First-principles data

aluminum antimonide (AlSb) in Cmcm, No. 63 by PET-MAD-S 1.6 (machine-learned potential) => formation energy per atom 0.1 eV per atom; vs lab value: AlSb (zincblende, F-43m): formation enthalpy -50.2 kJ/mol (300 K)
MoO₉Re₂ in P4/mmm, No. 123 by RPBE => formation energy per atom -1.7 eV per atom
Ta₃Te₄ in P6₃/m, No. 176 by DFT-PBEsol => formation energy per atom -0.3 eV per atom
AsW in P6₃mc, No. 186 by rev-vdW-DF2 => formation energy per atom 0.5 eV per atom
C₃Nb₄ in R-3m, No. 166 by DFT-PBEsol => formation energy per atom -0.6 eV per atom
C₈Ta₅W₃ in R-3m, No. 166 by MACE-MPA-0 (machine-learned potential) => formation energy per atom -0.3 eV per atom
CuNaNbO₆Ta in R3, No. 146 by optB86b-vdW (remark: doubtful: it includes the strain energy of another functional's geometry) => formation energy per atom -2.4 eV per atom
HfN₂Zr in P3m1, No. 156 by PET-OMat-S (machine-learned potential) => formation energy per atom -1.8 eV per atom
CaPbZr2O6 in P4/mmm by DFT-PBE (remark: doubtful: it includes the strain energy of another functional's geometry) => formation energy per atom -2.8 eV per atom
AgIr₆Ni in P-6m2, No. 187 by DFT-PBEsol => formation energy per atom 0.3 eV per atom
CSi₉ in I-4m2, No. 119 by DFT (r2SCAN) (remark: doubtful: it includes the strain energy of another functional's geometry) => formation energy per atom 0.2 eV per atom
Au₃Cl₆Li₂ in C2/m, No. 12 by optB88-vdW => formation energy per atom -0.9 eV per atom